First-principles data

When the lanthanum nickel germanide La$_4$NiGe$_2$ (space group No. 11) is calculated with r2SCAN, the electrons per atom (filled shells, La 5d) is 2.1, the band centre from the Fermi level (filled shells, La 5d) is -1.75 eV, the electrons per atom (filled shells, La 4f) is 0.2, the band centre from the Fermi level (filled shells, La 4f) is -1.40 eV, the electrons per atom (filled shells, Ni 3d) is 8.8 and the band centre from the Fermi level (filled shells, Ni 3d) is -2.31 eV.
When the sodium manganese rhodium sulfide Na$_3$MnRh$_3$S$_8$ (space group No. 166) is calculated with r2SCAN, the mean Bader charge (Na) is 0.86 e, the mean Bader charge (Mn) is 1.35 e, the mean Bader charge (Rh) is 0.65 e and the mean Bader charge (S) is -0.73 e.